## rutile germanium(IV) oxide, substitutional As impurity at the Ge site paired with a substitutional As impurity at the Ge site (AsGe–AsGe), charge 0, atom: As with 6 O at 1.77 to 1.89 Å, part of the defect
r2SCAN meta-GGA results
Bader charge of As (ground state): 2.79 e

## CuAu-I ordered InGaAs2 (P-4m2), Si on In's site next to a vacancy of In, In and Ga in alternate (001) planes (the real alloy is mostly random), charge -2
r2SCAN meta-GGA results
Bader charge of As (one atom 1.2 Å from the defect's centre): -0.56 e
Bader charge of As (one atom 3.0 Å from the defect's centre): -0.50 e
Bader charge of As (one atom 3.1 Å from the defect's centre): -0.51 e
Bader charge of As (mean over 2 atoms 3.2 Å from the defect's centre): -0.76 e
Bader charge of Ga (mean over 2 atoms 3.4 Å from the defect's centre): 0.65 e
Bader charge of Ga (mean over 2 atoms 3.5 Å from the defect's centre): 0.63 e